Computed values

PtAl₄Si (P4/mmm, No. 123), neutral antisite Pt on the Al sublattice, 24 atoms per supercell, pure elements as reference / r2SCAN meta-GGA / formation energy: -0.6 eV
Zr₂TiSn₂Se₁₀ (P3m1, No. 156), neutral Se monovacancy (site 7 of 10), 45 atoms per supercell, pure elements as reference / HSE06+D3(BJ) (remark: doubtful: it includes the strain energy of another functional's geometry) / formation energy: 1.7 eV
Zr₄InSiC₂ (P6̄m2, No. 187), neutral Zr monovacancy (site 2 of 2), 32 atoms per supercell, pure elements as reference / GGA-PBEsol / formation energy: 5.3 eV
Ga4N3As (Pm), neutral Ga vacancy (site 7 of 8), 32-atom cell, from the pure elements / GGA-PBEsol / formation energy: 1.3 eV
HfTiIr₂Co₂Zn₂ (P4̄m2, No. 115), neutral Ir monovacancy, 32 atoms per supercell, pure elements as reference / MACE-MPA-0 (machine-learned potential) / formation energy: 1.8 eV
SrLa₂ZrO₆ (R3, No. 146), neutral La monovacancy (site 1 of 2), 70 atoms per supercell, pure elements as reference / SevenNet-l3i5 (machine-learned potential) / formation energy: 10.2 eV
Rh₂InP (Pmmn, No. 59), neutral Rh monovacancy, 32 atoms per supercell, pure elements as reference / GGA-PBEsol / formation energy: 1.8 eV
In₃Al₃P₂Sb₄ (P1, No. 1), neutral Sb monovacancy (site 3 of 4), 24 atoms per supercell, pure elements as reference / rSCAN (remark: doubtful: it includes the strain energy of another functional's geometry) / formation energy: 2.3 eV
Ba2ScTaO6 (Amm2), neutral O interstitial, 30-atom cell, from the pure elements / r2SCAN meta-GGA / formation energy: 1.0 eV
LiAs (P21/c), neutral As vacancy (site 1 of 2), 32-atom cell, Li-rich / HSE06 hybrid DFT (remark: doubtful: it includes the strain energy of another functional's geometry) / formation energy: 0.2 eV
InAl₅As₆ (R3, No. 146), neutral antisite In on the Al sublattice (site 3 of 3), 24 atoms per supercell, pure elements as reference / HSE06 hybrid DFT (remark: doubtful: it includes the strain energy of another functional's geometry) / formation energy: 0.7 eV
Pd₆Au₅In (Immm, No. 71), neutral antisite In on the Pd sublattice (next to 6 Au, 2 In and 4 Pd), 36 atoms per supercell, pure elements as reference / SevenNet-0 (machine-learned potential) / formation energy: -0.3 eV